Calculated properties

According to r2SCAN, neutral v_Yb in tetragonal Ge2Ru2Yb (I4/mmm) (25-atom simulation cell) has an average displacement of first-nearest-neighbor atoms away from the defect site of 0.001 Å and a largest displacement of a host atom of 0.030 Å.

According to r2SCAN, a neutral Ca vacancy in CaIr2SiGe (I4mm) (25-atom cell) has an average displacement of first-nearest-neighbor atoms away from the defect site of -0.002 Å and a largest displacement of a host atom of 0.058 Å.

At the r2SCAN level, neutral v_Mg (13-fold site) in rhombohedral Ag2CuMg4 (R-3m) (28-atom simulation cell) shows an average displacement of first-nearest-neighbor atoms away from the defect site of -0.204 Å and a largest displacement of a host atom of 2.243 Å.

At the r2SCAN level, neutral v_Pt (site 1 of 2) in tetragonal Pt3RuY4 (P4/mmm) (32-atom simulation cell) shows an average displacement of first-nearest-neighbor atoms away from the defect site of -0.005 Å.

According to r2SCAN, neutral v_S (next to 6 Pb) in orthorhombic MgPb3S2Se2 (Pmm2) (32-atom simulation cell) has an average displacement of first-nearest-neighbor atoms away from the defect site of -0.089 Å and a largest displacement of a host atom of 0.271 Å.

At the r2SCAN level, a neutral Hf vacancy in HfZrCS (P-3m1) (32-atom cell) shows an average displacement of first-nearest-neighbor atoms away from the defect site of 0.112 Å and a largest displacement of a host atom of 0.112 Å.

According to r2SCAN, a neutral Ge vacancy (site 5 of 7) in Ge7Si5 (Pm) (24-atom cell) has an average displacement of first-nearest-neighbor atoms away from the defect site of -0.301 Å and a largest displacement of a host atom of 0.464 Å.

At the r2SCAN level, neutral v_P (site 1 of 4) in monoclinic Al6AsNP4 (Pm) (24-atom simulation cell) shows an average displacement of first-nearest-neighbor atoms away from the defect site of -0.110 Å and a largest displacement of a host atom of 0.526 Å.

At the PBEsol level, neutral v_Ag (site 1 of 2) in orthorhombic Ag3SiTe4 (Pmn21) (32-atom simulation cell) shows an average displacement of first-nearest-neighbor atoms away from the defect site of -0.261 Å and a largest displacement of a host atom of 0.436 Å.

At the r2SCAN level, neutral v_Sn in tetragonal CaSbSn2 (P4/mmm) (32-atom simulation cell) shows an average displacement of first-nearest-neighbor atoms away from the defect site of -0.105 Å and a largest displacement of a host atom of 0.190 Å.

According to r2SCAN, a neutral W-on-Ta antisite (site 2 of 3) in Ta2NbW3 (Cmmm) (36-atom cell) has an average displacement of first-nearest-neighbor atoms away from the defect site of -0.025 Å and a largest displacement of a host atom of 0.025 Å.

According to r2SCAN, neutral S_Se in rhombohedral Pb3S3SeSn (R3m) (32-atom simulation cell) has an average displacement of first-nearest-neighbor atoms away from the defect site of -0.049 Å.

According to r2SCAN, neutral Ru_Ta in tetragonal RuTa2W2 (I4/mmm) (25-atom simulation cell) has an average displacement of first-nearest-neighbor atoms away from the defect site of 0.000 Å and a largest displacement of a host atom of 0.139 Å.

According to r2SCAN, a neutral Mn vacancy (site 2 of 2) in Na2MnSiSe4 (P-4) (32-atom cell) has an average displacement of first-nearest-neighbor atoms away from the defect site of -0.217 Å and a largest displacement of a host atom of 0.980 Å.

According to r2SCAN, a neutral S vacancy (next to 4 Cd) in PbCd5S3Se3 (Cm) (36-atom cell) has an average displacement of first-nearest-neighbor atoms away from the defect site of -0.250 Å and a largest displacement of a host atom of 0.844 Å.

According to r2SCAN, neutral v_Sn in orthorhombic Ni2SnY5 (Fmmm) (32-atom simulation cell) has an average displacement of first-nearest-neighbor atoms away from the defect site of 0.024 Å and a largest displacement of a host atom of 0.118 Å.